Computed values

Formula	Symmetry	System	Functional	Remark	Calculated band gap [eV]	measured
tetragonal BeCu2GeS4	I-4	-	evGW@r²SCAN	-	2.48	-
C5H5NO	P41212	at 4 GPa	HSE06+D3	-	4.25	-
Ag4SnSiS2Te4	Cm	+2.4% uniaxial strain along [010]	HSE06 hybrid DFT	-	0.85	-
orthorhombic zirconium trisulfide	Cmcm	under uniaxial strain of +1.5% in the [001] direction	GFN1-xTB (tight binding)	doubtful: it relaxed to a cell whose proportions differ from the given one's by over 8%	0.88	unstrained ZrS3 (monoclinic, P21/m): optical gap = 2.17 eV (single crystal, optical transmission)
orthorhombic Ag2SnTl3Zr2	Fmmm	-	r2SCAN meta-GGA	-	0.00	-
1T-hafnium ditelluride	P-3m1	-	HSE06+D3(BJ)	-	0.00	-
cubic GaNiPtRh	F-43m	+0.75% biaxial strain parallel to (110)	HSE06 hybrid DFT	-	0.00	-
AgAuCdO2	C2/c	-	HSE06 hybrid DFT	-	1.06	-
monoclinic Cd5S2Te4Zn	Cm	+3% biaxial strain parallel to (001)	HSE06 hybrid DFT	-	1.21	-
trigonal ordered HgSe0.5Te0.5	P3m1	-	DFT-LDA	-	0.00	-
Mg2Ni10As3P	C2	-1.5% biaxial strain in the (010) plane	HSE06 hybrid DFT	-	0.00	-
triclinic BrCl3O4Pb4Sr2	P1	-2% biaxial strain parallel to (001)	HSE06 hybrid DFT	-	3.20	-